Computed values

[HSE06@PBE] SnBiInTe4, nanosheet: theoretical band gap = 0.60 eV
[rev-vdW-DF2] Sc2Ge2Te5 in P-3m1, +1% biaxial strain in the (0001) plane: theoretical band gap = 0.71 eV
[PET-OMat-S (machine-learned potential)] Cu2PbPAs in P4mm, at 8 GPa: average volume per atom = 18.9 Å^3/atom
[PBE+SOC] Pd, at a pressure of 6 GPa: density of states N(E) averaged over approximately E_F ± 0.2 eV = 2.053 states/eV per atom, average band velocity magnitude at E_F = 2.915 10⁵ m/s